Computed values

At the one-shot HSE06 on r2SCAN+rVV10 orbitals and geometries level, an unsupported 6-cation-layer (001) slab cleaved from ferroelectric o-Hf0.5Zr0.5O2 (Pca21) (polar axis c, Hf and Zr in alternate planes, 1×2 cell, with 2 × (OH⁻ added on the positive face and H⁺ added on the negative face), doped with 2 Gd for Hf and 1 O vacancy per 53 Å² cell, dopants in the outermost cation layer at the polarization's negative face) (remark: not checked against measurements; sensitive to the arrangement of H; the k-mesh can miss a band edge; 4f levels left out) shows an ionisation energy (polarization's positive face) of 7.51 eV, an ionisation energy (polarization's negative face) of 6.99 eV, an electron affinity (polarization's positive face) of 2.19 eV, an electron affinity (polarization's negative face) of 1.66 eV and a calculated band gap (counting any surface states) of 5.32 eV.
According to one-shot HSE06 on r2SCAN+rVV10 orbitals and geometries, an unsupported 8-cation-layer (100) slab cleaved from ferroelectric o-Hf0.5Zr0.5O2 (Pca21) (polar axis along c, alternating Hf and Zr planes, 2 H2O adsorbed per 26 Å² surface cell on each side) (remark: this method missed its lab check; sensitive to the arrangement of H; the k-mesh can miss a band edge) has an ionisation energy (from the bulk band edge, polarization's positive face) of 6.78 eV and an ionisation energy (from the bulk band edge, polarization's negative face) of 7.22 eV.
According to HSE06 on r2SCAN+rVV10 geometries, a free-standing (010) film of 6 cation layers cut from monoclinic (P21/c) HfO2 (with 1 × (3 O replaced by 2 N) on each face per 26 Å² cell) (remark: this method missed its lab check; the k-mesh can miss a band edge) has an ionisation energy (from the bulk band edge, mean of both faces) of 9.02 eV.
At the r2SCAN+rVV10 level, a slab model of the tetragonal ZrO2 (101) surface (P42/nmc, free-standing, 8 cation layers) (top and bottom surfaces each with 4 H2O added per 45 Å², Miller indices of the 3.6 × 3.6 × 5.2 Å cell) (remark: not checked against measurements; sensitive to the arrangement of H; the k-mesh can miss a band edge) shows an ionisation energy (mean of both faces) of 5.89 eV, an electron affinity (mean of both faces) of 1.23 eV and a calculated band gap (counting any surface states) of 4.67 eV.
According to HSE06 on r2SCAN+rVV10 geometries, a free-standing (0001) film of 2 cation layers cut from wurtzite (P63mc) ZnO (2×2 cell, with 1 × (O²⁻ added on the positive face and O²⁻ taken off on the negative face) per 36 Å² cell, faces named by its polarization as cut) (remark: not checked against measurements; the film left that phase as it relaxed, and what it became depends on the search; the phase may yet survive in DFT; the k-mesh can miss a band edge) has an ionisation energy (polarization's positive face) of 6.25 eV, an ionisation energy (polarization's negative face) of 6.26 eV, an electron affinity (polarization's positive face) of 3.12 eV, an electron affinity (polarization's negative face) of 3.13 eV and a calculated band gap (counting any surface states) of 3.13 eV.
According to r2SCAN+rVV10, a free-standing (0001) film of 6 cation layers cut from wurtzite (P63mc) AlN (2×2 cell, with 3 × (Cl⁻ added on the positive face and H⁺ added on the negative face) per 33 Å² cell) (remark: the same calculation in HSE06 missed its lab check; sensitive to the arrangement of H; the k-mesh can miss a band edge) has an ionisation energy (from the bulk band edge, polarization's positive face) of 8.70 eV and an ionisation energy (from the bulk band edge, polarization's negative face) of 4.27 eV.
According to one-shot HSE06 on r2SCAN+rVV10 orbitals and geometries, a free-standing (100) film of 6 cation layers cut from body-centred tetragonal (P42/mnm) GaN (5.5 × 5.5 × 3.2 Å cell setting, 2×1 lateral supercell, uptake of 2 H2O per 35 Å² of each surface) (remark: not checked against measurements; sensitive to the arrangement of H; the k-mesh can miss a band edge) has an ionisation energy (mean of both faces) of 5.25 eV, an electron affinity (mean of both faces) of 2.01 eV and a calculated band gap (counting any surface states) of 3.25 eV.
According to HSE06 on r2SCAN+rVV10 geometries, I41/amd TiO2 (anatase) as a freestanding (001) slab 6 cation layers thick (clean film held at +2% biaxial lattice strain) (remark: not checked against measurements; the k-mesh can miss a band edge) has an ionisation energy (mean of both faces) of 7.34 eV, an electron affinity (mean of both faces) of 4.17 eV and a calculated band gap (counting any surface states) of 3.17 eV.